{"formula": "m-hafnium(IV) oxide", "case": "Si at the Hf position neighboring Ti at the Hf position, charge +1, spin 1/2, about C1 symmetry, nucleus: Hf with 7 O at 2.01 to 2.35 Å, 2.35 Å from the atom with the most spin", "xc": "HSE06 hybrid DFT", "remark": "a lower, rearranged state exists", "atomic spin population (Voronoi partitioning) [electrons]": -0.014, "atomic s spin population ρ_s (PAW sphere) [electrons]": -0.001, "p-projected spin magnetization within the atom's PAW sphere [electrons]": -0.001, "d-projected spin magnetization within the atom's PAW sphere [electrons]": -0.013}
{"formula": "elemental silicon (Si)", "case": "Au on a lattice site neighboring interstitial vanadium, charge -1, spin 3/2, about C3v symmetry, nucleus: Au with 4 Si at 2.31 to 2.46 Å and 1 V at 2.61 Å, part of the defect, 2.61 Å from the atom with the most spin", "xc": "DD-PBE0 on HSE06 geometries", "remark": "sensitive to the k-mesh", "atomic spin population (Voronoi partitioning) [electrons]": -0.034}
{"formula": "3C-carborundum", "case": "B at the C position neighboring the C vacancy, 3C polytype, charge 0, spin 1/2, about Cs symmetry, nucleus: C with 4 Si at 1.86 to 1.89 Å, 3.72 Å from the atom with the most spin, mean of 2 alike", "xc": "r²SCAN on HSE06 geometries", "atomic spin population (Voronoi partitioning) [electrons]": 0.027}
{"formula": "A-lanthanum sesquioxide", "case": "Si at the La position neighboring the O vacancy, charge 0, spin 1/2, on the O site with 4 La at a mean 2.39 Å, about Cs symmetry, nucleus: O with 4 La at 2.36 to 2.41 Å, 4.66 Å from the atom with the most spin", "xc": "r²SCAN on HSE06 geometries", "remark": "this charge is never the stable one", "atomic spin population (Voronoi partitioning) [electrons]": 0.026}
{"formula": "hafnium zirconate (HfZrO4)", "sg": "Pc", "case": "Al at the Zr position neighboring C at the O position, polar orthorhombic phase, Hf and Zr in alternate (001) planes, charge 0, spin 1/2, on the O site with 1 Hf and 2 Zr at a mean 2.11 Å, about C1 symmetry, nucleus: O with 1 Zr at 2.03 Å and 2 Hf at 2.04 to 2.12 Å, 3.07 Å from the atom with the most spin", "xc": "r²SCAN on HSE06 geometries", "atomic spin population (Voronoi partitioning) [electrons]": 0.016}
{"formula": "beta-trisilicon tetranitride", "sg": "P63/m", "case": "Ge at the Si position neighboring Hf at the Si position, charge -1, spin 1/2, about C1 symmetry, nucleus: Si with 4 N at 1.68 to 1.78 Å, 2.89 Å from the atom with the most spin, the lower in isotropic coupling's size of 2 such", "xc": "DD-PBE0 on HSE06 geometries", "remark": "this charge is never the stable one", "atomic spin population (Voronoi partitioning) [electrons]": 0.108}
{"formula": "cubic Y2O3", "sg": "Ia-3", "case": "Ca on Y's site next to Ge on Y's site, charge +2, spin 1, on the Y site with 6 O at a mean 2.28 Å and the Y site with 6 O at a mean 2.28 Å, about C1 symmetry, nucleus: Y with 6 O at 2.20 to 2.46 Å, 4.7 Å from the atom with the most spin", "xc": "r²SCAN on HSE06 geometries", "atomic spin population (Voronoi partitioning) [electrons]": -0.013}
{"formula": "monoclinic zirconium(IV) oxide", "case": "Ag at the Zr position, charge +2, spin 1/2, about C1 symmetry, nucleus: Ag with 6 O at 1.96 to 2.10 Å, part of the defect, 2.87 Å from the atom with the most spin", "xc": "r²SCAN on HSE06 geometries", "remark": "a lower, rearranged state exists", "atomic spin population (Voronoi partitioning) [electrons]": -0.004}
{"formula": "wurtzite AlN", "sg": "P63mc", "case": "Mo on Al's site, charge +2, spin 1/2, about Cs symmetry, nucleus: Mo with 4 N at 1.88 to 1.95 Å, part of the defect and with the most spin", "xc": "PBEsol on HSE06 geometries", "atomic spin population (Voronoi partitioning) [electrons]": 0.696}
{"formula": "indium monophosphide (InP)", "case": "antisite P on the In sublattice neighboring Si at the In position, charge +2, spin 1/2, about Cs symmetry, nucleus: P with 1 Si at 2.28 Å and 2 In at 2.62 Å, with the most spin", "xc": "HSE06 hybrid DFT", "atomic spin population (Voronoi partitioning) [electrons]": 0.382, "atomic s spin population ρ_s (PAW sphere) [electrons]": 0.038, "p-projected spin magnetization within the atom's PAW sphere [electrons]": 0.190, "d-projected spin magnetization within the atom's PAW sphere [electrons]": 0.002}